DFT results

HSE06 hybrid DFT gives LiYS₂ [R3̄m, No. 166] a theoretical band gap of 2.90 eV.
PBEsol, harmonic predicts that RbCdP [P63/mmc] (element: Rb) has a root-mean-square displacement of Rb along one axis at 298 K by PBEsol of 0.149 Å.